{"formula": "InMe3 adsorbed on fluorinated wurtzite ZnO(10-10), with 11.9 F per nm²", "case": "coverage 0.75 per nm², reacted: split into InC2H6 (on F and O) and CH3 (on Zn), 1 In-C bond opened", "xc": "ωB97M-V//r²SCAN+rVV10", "remark": "not checked against measurements; the surface is metastable, as it has a lower form; other products may be lower", "reactive adsorption energy relative to the gas-phase molecule (negative = exothermic) [eV]": -1.75}
{"formula": "intermediate minimum on the potential energy surface for the gas-phase ligand exchange TiBr4 + AlCl3 → TiBr3Cl + AlBrCl2", "case": "spin multiplicity 1, containing both the breaking and the forming bonds", "xc": "ωB97X-D3(BJ)", "r(Ti–Br) of the scissile bond [Å]": 2.57, "titanium-bromine bond order from Mayer analysis for the bond that the reaction breaks": 0.69, "r(Al–Cl) of the scissile bond [Å]": 2.20, "aluminum-chlorine bond order from Mayer analysis for the bond that the reaction breaks": 0.77, "r(Ti–Cl) for the bond made in the reaction [Å]": 2.51, "Mayer bond order of the new Ti–Cl bond made by the reaction": 0.58}
{"formula": "S_Pd defect 1.9 Å below the Pd(100) surface", "case": "optimized geometry has S off its nominal site", "xc": "r²SCAN+rVV10 on rescaled rev-vdW-DF2 geometries", "remark": "the same calculation in rev-vdW-DF2 missed its lab check on pure metals", "substitution energy ΔE_sub (S reservoir: H2S gas minus H2, Pd reservoir: solid Pd) [eV]": -0.55, "energy of the impurity at this site relative to the same kind of site 3.9 Å deep (negative means more stable here) [eV]": -0.51}
{"formula": "bare W(110)", "case": "tetrakis(dimethylamido)hafnium adsorbed on a full inhibitor layer of 1,3-dimethylimidazol-2-ylidene (bound by IMe → C5H7N2* + ½ H2; 3.4 per nm²), less one molecule per cell,, 1.48 nm² cell", "xc": "optB88-vdW//r²SCAN+rVV10", "remark": "not checked against measurements", "adsorption energy of the intact molecule, negative when bound [eV]": -1.18}
{"formula": "Ti-substituted HfO2 (monoclinic, P21/c) with a Ti cation fraction of 6.25%", "case": "epitaxially strained to the (111) plane of the polar phase at +1% biaxial strain, in its own lowest-energy orientation, single Hf30Ti2O64 SQS", "xc": "r²SCAN+rVV10", "remark": "the monoclinic phase is strongly distorted", "Q_Bader(Ti), mean [e]": 2.36, "Q_Bader(Hf), mean [e]": 2.73, "Q_Bader(O), mean [e]": -1.36}
{"formula": "clean (110)-oriented RuAl surface", "case": "surface Ru atom (bonded to H, 6 Al and 4 Ru; level with the adsorbate-free surface's top heavy atom) beside reacted HCl (split into Cl (on Al and Ru) and H (on Ru)), θ = 1.00 nm⁻²", "xc": "r²SCAN+rVV10", "remark": "other products may be lower", "interatomic distance between bonded Ru and H atoms [Å]": 1.83, "smallest bonded Ru–Al distance [Å]": 2.56, "largest bond length d(Ru–Al) [Å]": 2.61, "shortest Ru–Ru bond length [Å]": 2.98, "longest Ru-Ru bond distance [Å]": 3.01}
{"formula": "a-In–Ga–Zn–O with cation ratio In:Ga:Zn = 1:1:2", "case": "In atom (neighbours O at 2.08, 2.10, 2.12 and 2.12 Å; H at 1.82 Å; nearest metal In at 3.08 Å; 1.82 Å from the defect) at interstitial H (charge -1; as H on metal; nearest metals In at 1.8 Å, In at 1.9 Å, Zn at 2.2 Å, Zn at 2.9 Å and Zn at 3.2 Å)", "xc": "LAK on r²SCAN geometries", "remark": "such values missed their lab check, which had only other elements; a learned potential made the glass; usually not the lowest form at this charge; includes a lasting rearrangement of the glass; the sign means little, as η is near 1", "¹¹⁵In quadrupole coupling C_Q (eQV_zz/h) [MHz]": 127, "asymmetry η_Q of the quadrupole coupling tensor": 0.90}
{"formula": "an isolated pair of neutral Cd and Tl atoms", "case": "lowest electronic state found, positive if the Tl end is positive", "xc": "scalar-relativistic r²SCAN", "electric dipole moment at an internuclear distance of 1.5 Å [D]": -0.08, "electric dipole moment at an internuclear distance of 1.6 Å [D]": 0.44, "electric dipole moment at an internuclear distance of 1.8 Å [D]": 0.28, "electric dipole moment at an internuclear distance of 2 Å [D]": 0.13, "electric dipole moment at an internuclear distance of 2.2 Å [D]": 0.03, "electric dipole moment at an internuclear distance of 2.4 Å [D]": -0.03}
{"formula": "H–Ge(100)(2×1) with one Ge–H bond per dimer atom", "case": "band of the Ge-H stretch of GeH bonded to three Ge (one mode per cell) at the reacting site before the step Ge-H* + HfCl4 → Ge-Cl* + HfHCl3, in-plane cell area of 1.3 nm²", "xc": "r²SCAN+rVV10", "average length of the bonds undergoing the stretching vibration [Å]": 1.541, "k_∥ (Cartesian, interatomic, along the bond) [eV/Å²]": 15.0}
{"formula": "gaseous FeF2(CO)", "case": "name: carbonyldifluoroiron", "xc": "ωB97X-D3(BJ)", "Hirshfeld atomic charge of Fe [e]": 0.51, "charge on each fluorine atom by Hirshfeld partitioning [e]": -0.34, "Hirshfeld partial charge on the carbonyl (CO) ligand [e]": 0.18, "Hirshfeld atomic spin population of iron": 3.67, "Hirshfeld atomic spin population of each F": 0.14, "Hirshfeld spin population on the carbonyl ligand": 0.04}
{"formula": "3C-SiC", "sg": "F-43m", "case": "Ti on Si's site, neutral, 1e20 defects/cm³", "xc": "HSE06 (partly with r²SCAN force constants) + T-matrix and Boltzmann transport", "remark": "the same calculation in r2SCAN missed its lab check; may not be converged in the phonon mesh; from a small supercell, whose images affect the defect strongly", "phonon thermal conductivity degradation (T = 300 K) [%]": 46, "Δ(1/κ) at 300 K [m K/kW]": 1.6}
{"formula": "atom of oxygen adsorbed on the GaAs(110) slab with a single OH bound to each uppermost Ga and a single H bound to each uppermost As", "case": "coverage 0.74 per nm², reacted: OH (with H from the surface, on As)", "xc": "RPBE-D3//r²SCAN+rVV10", "remark": "not checked against measurements; the surface is metastable, as it has a lower form; other products may be lower", "reactive adsorption energy relative to the gas-phase molecule (negative = exothermic) [eV]": -5.10}